Computed values

Calculations on the reaction GeH4(g) → GeH3* + H* (dissociative adsorption) at the two atoms of one dimer (bare Ge and bare Ge) on otherwise Cl-covered Ge(001)-2×1 (2.56 nm² cell) with transition-state theory on rev-vdW-DF2//r²SCAN+rVV10 (remark: r2SCAN+rVV10 missed its lab check on barriers) yield a log10 of the rate of crossing the barrier in s⁻¹ (from the gas at 1 Torr, per free site, 300 °C) of -0.6, a log10 of the rate of crossing the barrier in s⁻¹ (from the gas at 1 Torr, per free site, 400 °C) of 0.0, a log10 of the rate of crossing the barrier in s⁻¹ (from the gas at 1 Torr, per free site, 500 °C) of 0.5, a log10 of the rate constant of crossing the barrier in s⁻¹ (from the adsorbed state, 300 °C) of 4.1, a log10 of the rate constant of crossing the barrier in s⁻¹ (from the adsorbed state, 400 °C) of 5.4 and a log10 of the rate constant of crossing the barrier in s⁻¹ (from the adsorbed state, 500 °C) of 6.4. Calculations on gaseous Al(SiH3)Cl (name: chloro(silyl)aluminium) with ωB97X-D3(BJ) yield a Hirshfeld charge on the Al atom of 0.29 e, a Hirshfeld charge on the silyl ligand of -0.07 e, a Hirshfeld charge on the Cl atom of -0.23 e, a Hirshfeld spin population on the Al atom of 0.72, a Hirshfeld spin population on the silyl ligand of 0.21 and a Hirshfeld spin population on the Cl atom of 0.07. Calculations on the V(O)–Mg(Zn) center in monoclinic indium gallium zinc oxide InGaZnO4 (P2/m, monoclinic) (ordered-cation cell, O site, neighbours 3 In + 1 Zn, d_avg = 2.12 Å, M = 1 μB (q = +1), M = 0 μB (q = 0), metastable at q = 0) with HSE06 + one-dimensional multiphonon theory (remark: one charge is never the lowest (negative U); the pair isn't bound at some charges; such values missed their lab check badly, and real capture can be far faster) yield a direct multiphonon capture cross-section at 300 K (hole capture at charge 0) of 1.5e-23 cm², a direct multiphonon capture cross-section at 450 K (hole capture at charge 0) of 3.4e-22 cm², a direct multiphonon capture coefficient at 300 K (hole capture at charge 0) of 1.3e-16 cm³/s and an activation energy of the capture cross-section near 300 K (hole capture at charge 0) of 0.18 eV. Calculations on Ca4Ni4Ge3 (Cmcm) (r2SCAN structure, axes a < b < c) with LAK + Boltzmann transport with a constant mean free path (remark: the same calculation in r2SCAN missed its lab check; so anisotropic that a polycrystal's value can lie far from the mean) yield an apparent carrier density from the size of the mean Hall coefficient at 295 K of 0.923 ×10²² cm⁻³ and a Hall mobility at 295 K per nm of mean free path of 3.17 cm²/(V s). Calculations on Cu(Ge) in tetragonal ordered Ge0.25Si0.75 (P-4m2, tetragonal) (chemically ordered alloy) with DD-RSH-CAM (remark: this charge state isn't settled) yield a distance from the Cu atom to its nearest neighbour, Si (charge +1) of 2.35 Å and a displacement of the Cu atom from the lattice site (charge +1) of 0.05 Å. With r²SCAN, we obtain for cubic Al (Fm-3m, cubic) (stretched along [100] with all other stress components relaxed to a constant 8 GPa hydrostatic pressure, stress and strain in excess of their hydrostatic values) a distance between the Al-Al neighbours that the load stretches most (at 12.5% tensile strain) of 2.893 Å and a distance between the Al-Al neighbours that the load stretches most (at 15% tensile strain) of 2.925 Å. Calculations on the H(i)–Hf(Si) center in α-quartz SiO2 (charge 0, spin 1/2, about C1 symmetry, nucleus: O with 2 Si at 1.61 to 1.62 Å, 2.33 Å from the atom with the most spin, mean of 2 alike) with DD-PBE0 on HSE06 geometries (remark: this charge is never the stable one) yield an isotropic ¹⁷O hyperfine coupling a of -17.8 MHz, an axial ¹⁷O hyperfine coupling b (A∥ = a + 2b) of -4.72 MHz, a quadrupole coupling eQVzz/h of ¹⁷O of -5.42 MHz and a net spin on the atom (in its Voronoi cell) of 0.024 electrons. Calculations on Hf(NMe2)4 adsorbed on amorphous Si3N4 with 4.3 NH2 and 4.3 NH per nm² (molecular adsorption, coverage 0.86 nm⁻²) with HSE06-D3//r²SCAN+rVV10 (remark: not checked against measurements; one small patch, and a learned potential made the glass; the surface is metastable, as it has a lower form; a bond of the surface opens) yield an adsorption energy (negative if bound) of -1.73 eV. Calculations on gaseous guan (name: the neutral radical of the N,N'-diisopropyl-2-dimethylamidoguanidinato ligand) with ωB97M-V//ωB97X-D3(BJ) (remark: not checked against measurements) yield a vertical ionization energy of 8.17 eV, an adiabatic ionization energy (the cation is rearranged) of 5.43 eV, a vertical electron affinity of 1.79 eV and an anion vertical detachment energy of 2.20 eV. With HSE06 ΔSCF on r²SCAN+rVV10 geometries, we obtain for a C atom (bonded to 3 H and N; one of 4 alike) of gaseous bis(dimethylamino)dimethylsilane (SiMe2(NMe2)2) (isolated molecule) a core-level C 1s binding energy (from the vacuum level, calibrated to one measured line) of 291.01 eV and a core-level C 1s binding-energy shift (relative to C bonded to 4 H in gaseous CH4) of 0.17 eV. With PBEsol ΔSCF on r²SCAN+rVV10 geometries, we obtain for a C atom (bonded to 3 H and O; one of 4 alike) of intact adsorbed Hf(OMe)4 on (OH + H)/Si(100)-(2×1) (one pair per dimer, all OH on one side of the row) (adsorbed at a surface density of 0.85 × 10¹⁴ per cm²) (remark: its lab check passed, but had no case like this) a core-level C 1s binding energy (from the vacuum level of the adsorbate-free surface, calibrated to one measured line) of 290.76 eV. With HSE, we obtain for migration of the Y(In)–V(In) pair in cubic In2O3 (path: the lowest for long-range travel, charge -3) (remark: not checked against measurements) a migration barrier of 2.43 eV.